ωB97M-V/SMD//B3LYP-D4 gives HF/H3O⁺-mediated cleavage of the Zr–N bond in aqueous solution (oxidised zirconium nitride surface modelled as a Zr(OH)3-NH2 cluster) (3 additional explicit water molecules, 1 M preassociated etchant, incoming ligand binds to the metal first) (remark: this method missed its lab check; the change with temperature is unreliable; the metal has fewer neighbors than in many solids, so may react far more easily than its film; the metal may hold too few waters; ωB97M-V's barriers on metals are below measured ones) a maximum Gibbs energy rise from the reactants or any minimum to a later transition state at 80 °C of 45.2 kJ/mol and a lg(k/s⁻¹) per bond from Eyring theory at 80 °C and c(preassociated etchant) = 1 mol/L of 6.2.
ωB97M-V/SMD//B3LYP-D4 gives Si–N bond cleavage by aqueous HF2⁻ in the silicon nitride cluster model Si(NH2)(OH)2-N(SiH3)2 (3 extra explicit H2O, [etchant] = 1 M, associative pathway) (remark: this method missed its lab check; the change with temperature is unreliable; probably overstates the barrier, as another protonated group would leave first; ωB97M-V's Si-N barriers are far below those from measured etch rates) a maximum Gibbs energy rise from the reactants or any minimum to a later transition state at 80 °C of 63.0 kJ/mol and a decadic logarithm of the Eyring–Polanyi rate per bond in s⁻¹ at 80 °C with etchant at 1 mol dm⁻³ of 3.6.
ωB97M-V/SMD//B3LYP-D4 gives the aqueous cleavage of the Ge-Si bond of GeH2(OH)-SiH3 (a cluster model of SiGe) by HF2⁻ (3 further explicit waters, etchant at 1 mol/L, direct path with no adduct) (remark: this method missed its lab check; the change with temperature is unreliable; ωB97M-V's barriers for Ge and SiGe are far above those from measured etch rates) a maximum Gibbs energy rise from the reactants or any minimum to a later transition state at 80 °C of 154.7 kJ/mol and a decadic logarithm of the Eyring–Polanyi rate per bond in s⁻¹ at 80 °C with etchant at 1 mol dm⁻³ of -10.0.
ωB97M-V/SMD//B3LYP-D4 predicts that NH3-mediated Si–O bond cleavage of Si(OH)3-OH in water (3 extra explicit H2O, [etchant] = 1 M, associative pathway) (remark: this method missed its lab check; the change with temperature is unreliable) has a maximum Gibbs energy rise from the reactants or any minimum to a later transition state at 80 °C of 123.0 kJ/mol and a decadic logarithm of the Eyring–Polanyi rate per bond in s⁻¹ at 80 °C with etchant at 1 mol dm⁻³ of -5.3.
ωB97M-V/SMD//B3LYP-D4 predicts that the aqueous cleavage of the Ti-N bond of Ti(NH2)3-NHTi(NH2)3 (a cluster model of a nitrogen-rich nitride of Ti) by H3PO4 (microsolvated by 3 extra waters, 1 mol/L etchant, metal binds the entering ligand first) (remark: this method missed its lab check; the change with temperature is unreliable; rough, as its top isn't a saddle; the metal has fewer neighbors than in many solids, so may react far more easily than its film; the metal may hold too few waters; ωB97M-V's barriers on metals are below measured ones; forms with a further bridge, which can be much lower, were left out) has a maximum Gibbs energy rise from the reactants or any minimum to a later transition state at 80 °C of 53.4 kJ/mol, a decadic logarithm of the Eyring–Polanyi rate per bond in s⁻¹ at 80 °C with etchant at 1 mol dm⁻³ of 5.0, a maximum Gibbs energy rise from the reactants or any minimum to a later transition state at 160 °C of 54.0 kJ/mol and a decadic logarithm of the Eyring–Polanyi rate per bond in s⁻¹ at 160 °C with etchant at 1 mol dm⁻³ of 6.4.
ωB97M-V/SMD//B3LYP-D4 gives the oxidation of the Si–Si bond in the silicon cluster model SiH2(OH)–SiH3 by aqueous peracetic acid (extra explicit H2O: 3, etchant: 1 mol/L, reaction type: multistep oxidation) (remark: this method missed its lab check; the change with temperature is unreliable) a maximum Gibbs energy rise from the reactants or any minimum to a later transition state at 80 °C of 95.5 kJ/mol and a decadic logarithm of the Eyring–Polanyi rate per bond in s⁻¹ at 80 °C with etchant at 1 mol dm⁻³ of -1.3.
ωB97M-V/SMD//B3LYP-D4 gives acid hydrolysis of the Si–N bond in the silicon nitride cluster model Si(OH)3-NH2 by H3O⁺ in aqueous solution (1 further explicit water, etchant at 1 mol/L, associative path) (remark: this method missed its lab check; the change with temperature is unreliable; with so few waters the separated reactants lie too high, so the etchant seems too reactive; ωB97M-V's Si-N barriers are far below those from measured etch rates) a maximum Gibbs energy rise from the reactants or any minimum to a later transition state at 80 °C of 35.1 kJ/mol, a decadic logarithm of the Eyring–Polanyi rate per bond in s⁻¹ at 80 °C with etchant at 1 mol dm⁻³ of 7.7, a maximum Gibbs energy rise from the reactants or any minimum to a later transition state at 160 °C of 33.8 kJ/mol and a decadic logarithm of the Eyring–Polanyi rate per bond in s⁻¹ at 160 °C with etchant at 1 mol dm⁻³ of 8.9.
ωB97M-V/SMD//B3LYP-D4 gives the aqueous oxidation of the Ge-Ge bond of GeH3-GeH3 (a cluster model of germanium) by peracetic acid (3 further explicit waters, etchant at 1 mol/L, one-step oxidation) (remark: this method missed its lab check; the change with temperature is unreliable; B3LYP-D4 and ωB97M-V disagree, so the saddle may be misplaced; probably too high, as this functional overestimates saddles with a long O-O bond; ωB97M-V's barriers for Ge and SiGe are far above those from measured etch rates) a maximum Gibbs energy rise from the reactants or any minimum to a later transition state at 80 °C of 164.8 kJ/mol and a decadic logarithm of the Eyring–Polanyi rate per bond in s⁻¹ at 80 °C with etchant at 1 mol dm⁻³ of -11.5.